Computed values

Crystal, System, Method, Remark, Result
amorphous SiO2 with 4.1 OH per nm², "band of the bend of CH bonded to two C (the 3rd highest in wavenumber of 6 such; 2 modes per cell) at the reacting site after the step O-H* + SiPh(OMe)3 → O-SiPh(OMe)2* + MeOH, 1.5 nm² cell", DFT-PBEsol, "not checked against measurements; one small patch, and a learned potential made the glass; the product may have lower forms; rough, from few k-points", IR intensity per cell summed over both in-plane directions 66 km/mol
H-passivated Si(001)-2×1, "band of the Ge-H stretch of GeH bonded to three Si (one mode per cell) at the reacting site before the step BH3(g) + H* → BH2* + H2(g) (at a surface Ge atom next to Si), 2.4 nm² supercell", r2SCAN+rVV10, "not checked against measurements; this method's intensities are noisy on Si and Ge, and weak ones by twofold or more", "infrared intensity I⊥ (per cell, field perpendicular to the surface plane) 26 km/mol"